Calculations on KRbS (P4_2/mmc) with PBEsol+D3 yield an E_f of -1.30 eV per atom.
Calculations on rhombohedral LaCuO3 (-0.5% (10-10) biaxial strain) with r²SCAN yield a lowest ω_opt(Γ) (< 0 if imaginary) of 59.02 1/cm.